Al2BP3 [P3m1, no. 156] by r2SCAN meta-GGA (remark: without LO-TO splitting) => highest optical phonon frequency at Γ 712 cm^-1
Pb4SSe2Te [R3m, no. 160], +1.5% equibiaxial strain in (11-20) by HSE06 hybrid DFT (remark: without LO-TO splitting) => highest optical phonon frequency at Γ 200 cm^-1
RbScS2 [P6_3/mmc, no. 194] by r2SCAN meta-GGA (remark: without LO-TO splitting) => highest optical phonon frequency at Γ 369 cm^-1
Zr2PdIrCu2In2 [P-4m2, no. 115] by MACE-MPA-0 (machine-learned potential) (remark: without LO-TO splitting) => highest optical phonon frequency at Γ 179 cm^-1
Ga2Al2As3Sb [Cmm2, no. 35] by r2SCAN meta-GGA (remark: without LO-TO splitting) => highest optical phonon frequency at Γ 364 cm^-1
BaMgAg2Te2F2 [P4mm, no. 99] by PET-MAD-S 1.6 (machine-learned potential) (remark: without LO-TO splitting) => highest optical phonon frequency at Γ 268 cm^-1
Y2PtAg [P4/mmm, no. 123] by DFT (PBEsol) (remark: without LO-TO splitting) => highest optical phonon frequency at Γ 186 cm^-1
Hf4CN3 [Cmmm, no. 65] by r2SCAN meta-GGA (remark: without LO-TO splitting) => highest optical phonon frequency at Γ 644 cm^-1
SrZn2O3 [Immm, no. 71] by MACE-MPA-0 (machine-learned potential) (remark: without LO-TO splitting) => highest optical phonon frequency at Γ 515 cm^-1
AgMgRhH6 [F-43m] by DFT (PBEsol) (remark: without LO-TO splitting) => highest optical phonon frequency at Γ 1956 cm^-1
Mg2Cd5S7 [R3m, no. 160] by MACE-MPA-0 (machine-learned potential) (remark: without LO-TO splitting) => highest optical phonon frequency at Γ 345 cm^-1
MgPb3S2Se2 [R3m] by DFT (PBEsol) (remark: without LO-TO splitting) => highest optical phonon frequency at Γ 258 cm^-1